With DFT (PBEsol), we obtain for Fe7Ni [Im-3m] a density of states within about 0.2 eV of the Fermi level of 1.083 states/eV per atom, a spin polarisation near the Fermi level of -5.64 % and a largest spin moment on one atom of 2.436 μB. Calculations on W2VSe4Te2 [P3m1] with HSE12 yield a magnetic moment of 0.11 μB/atom. Calculations on LaO2 [C2/m] with r2SCAN meta-GGA yield a density of 6.119 g/cm³, a mean distance to the nearest neighbour of 2.101 Å, a lattice constant a of 6.804 Å, a lattice constant b of 4.122 Å, a lattice constant c of 6.676 Å and a β of the conventional cell of 97.83 °. Calculations on BaSrGaGe [Amm2] with HSE06 hybrid DFT (remark: without LO-TO splitting) yield a highest zone-center phonon of 178 cm-1. Calculations on SrCd2InSn [Fmm2] with r2SCAN meta-GGA yield a density of states within about 0.4 eV of the Fermi level of 0.229 states/eV per atom and a highest zone-centre vibration of the computed cell of 181.3 cm⁻¹. With DFT (PBEsol), we obtain for TiCu3 [P63/mmc] (fixed TiRh3 cell) a resistivity from phonons at 300 K (in the basal plane) of 49.47 μΩ cm, a resistivity from phonons at 300 K (along c) of 78.47 μΩ cm, an electron-phonon coupling constant λ of 0.686 and an electrons' mean free path at 300 K of 2.037 nm. Calculations on In3P2As [Cm] with r2SCAN meta-GGA yield a lattice constant a of 21.94 Å, a lattice constant b of 4.225 Å, a lattice constant c of 7.315 Å, a density of 5.000 g/cm³, a mean distance to the nearest neighbour of 2.571 Å and a β of the conventional cell of 109.4 °. Calculations on MgCd2S3 [I-4m2] with HSE06 hybrid DFT yield a theoretical band gap of 2.77 eV. Calculations on Li2BeSiTe4 [I-4] with HSE06 hybrid DFT yield a formation energy of -0.61 eV/atom. With RPA@r²SCAN, we obtain for BTeF [R3m] a formation energy of -1.09 eV/atom. With PET-OMat-S (machine-learned potential), we obtain for SmBi2O4Cl [P4/mmm] (remark: without LO-TO splitting) a highest zone-center phonon of 511 cm-1. With rVV10, we obtain for Ba3Sc4O9 [R-3] (remark: doubtful: it includes the strain energy of another functional's geometry) a formation energy of -3.47 eV/atom.